DFT results

* SrPH (R3m): PBEsol+D3 minimum optical phonon frequency ω_min at the Γ point (imaginary modes negative) 171.0 cm^-1
* GaAlSeS (P3m1): PBEsol on HSE06 bands with spin–orbit coupling 300 K ab-plane hole mobility μh 14.68 cm2/V·s, hole mobility parallel to c at T = 300 K 127.1 cm2/V·s, ⟨μh⟩ in the strained plane (300 K) 14.68 cm2/V·s, μh,⊥ (⊥ to strained plane, T = 300 K) 127.1 cm2/V·s
* rhombohedral lanthanum gallium oxide (R3̄c), +3.6% (0001) biaxial strain: HSE theoretical minimum direct band gap 4.700 eV; vs measured: unstrained LaGaO3 (orthorhombic perovskite, Pnma): band gap 4.4 eV
* Zn5InTe (P4/mmm): MACE-MPA-0 (machine-learned potential) single-crystal elastic constant C11 52.73 GPa, single-crystal elastic constant C12 23.87 GPa, single-crystal elastic constant C13 36.10 GPa, single-crystal elastic constant C33 67.53 GPa, single-crystal elastic constant C44 -10.24 GPa